Calculated properties

BaCCd₂Se in P3m1, trigonal, +2% biaxial strain in (0001), no Poisson relaxation by DFT (LDA) => total energy per atom referenced to zero strain 8.085 meV atom⁻¹, average in-plane stress (tensile positive) 2.745 GPa
WMoSe2Te2 in P-6m2, +1.5% biaxial strain in the (0001) plane, other dimensions held by PET-OMat-S+D3(BJ) (machine-learned potential) => total energy per atom referenced to zero strain 6.142 meV atom⁻¹, average in-plane stress (tensile positive) 2.842 GPa
sulphotsumoite (Bi$_3$Te$_2$S), (0001)-plane biaxial strain: -2.4% by PBE+D3 => total energy per atom referenced to zero strain 8.948 meV atom⁻¹, average in-plane stress (tensile positive) -1.883 GPa
PtSnHfSe$_6$ in P3m1, +1% axial strain in the [1-100] direction by SevenNet-0+D3(BJ) (machine-learned potential) => total energy per atom referenced to zero strain 0.474 meV atom⁻¹, uniaxial normal stress (compression negative) 0.649 GPa
Cd$_2$MgPAs in P3m1, +3.6% axial strain in the [11-20] direction by PBE+D3(BJ) => total energy per atom referenced to zero strain 4.827 meV atom⁻¹, uniaxial normal stress (compression negative) 1.850 GPa
AlPS$_2$Te$_2$ in C2, (001)-plane biaxial strain: +1.5% by PBE+D3(BJ) => total energy per atom referenced to zero strain 0.462 meV atom⁻¹, average in-plane stress (tensile positive) 0.183 GPa
Zn$_3$Ba$_2$As$_2$O$_2$ in I4/mmm, (100)-plane biaxial strain: +1.5% by PBEsol+D3 => total energy per atom referenced to zero strain 3.597 meV atom⁻¹, average in-plane stress (tensile positive) 2.011 GPa
TiVGe4 in F222, +1.6% uniaxial strain along [100] by PET-MAD-S 1.6 (machine-learned potential) => total energy per atom referenced to zero strain 1.718 meV atom⁻¹, uniaxial normal stress (compression negative) 2.224 GPa
ZrSi$_3$O$_8$ in P3, +0.8% axial strain in the [0001] direction by DFT-r2SCAN => total energy per atom referenced to zero strain 0.442 meV atom⁻¹, uniaxial normal stress (compression negative) 1.164 GPa
RbBr (rubidium bromide) in Pm-3m, (001)-plane biaxial strain: +1% by optB88-vdW => total energy per atom referenced to zero strain 0.980 meV atom⁻¹, average in-plane stress (tensile positive) 0.439 GPa
Au$_2$NiO$_4$ in I4$_1$/a, (001)-plane biaxial strain: +1% by DFT-PBE => total energy per atom referenced to zero strain 1.827 meV atom⁻¹, average in-plane stress (tensile positive) 2.458 GPa
GaAlO3 in Cm, -2.4% biaxial strain in the (100) plane, other dimensions held by MACE-MPA-0 (machine-learned potential) => total energy per atom referenced to zero strain 15.87 meV atom⁻¹, average in-plane stress (tensile positive) -10.87 GPa
Sn$_2$CuAu in P-3m1, +3.6% axial strain in the [0001] direction by PET-OMat-S (machine-learned potential) => total energy per atom referenced to zero strain 6.737 meV atom⁻¹, uniaxial normal stress (compression negative) 2.768 GPa
cubic strontium titanate in Pm-3m, +1% axial strain in the [001] direction by PET-OMat-S (machine-learned potential) => total energy per atom referenced to zero strain 0.959 meV atom⁻¹, uniaxial normal stress (compression negative) 2.483 GPa
Ga6AlAs6Sb in Cm, +0.8% biaxial strain in the (001) plane by DFT-PBEsol => total energy per atom referenced to zero strain 1.114 meV atom⁻¹, average in-plane stress (tensile positive) 0.961 GPa
Zn$_2$MgCd$_3$O$_6$ in P31m, uniaxially strained by +1% along [11-20], zero transverse strain by MACE-MPA-0 (machine-learned potential) => total energy per atom referenced to zero strain 0.621 meV atom⁻¹, uniaxial normal stress (compression negative) 1.352 GPa